Calculated properties

crystal  system  method  remark  electric quadrupole coupling constant C_Q of the O-17 nucleus [MHz]
amorphous InGaZnO4 of low density (4.75 g/cm³)  O atom (bonded to 1 In, 1 Ga and 1 Zn at 1.85 to 2.12 Å), defect-free, quenched sample 1  HSE06 on r²SCAN geometries  such values missed their lab check; a learned potential made the glass  3.76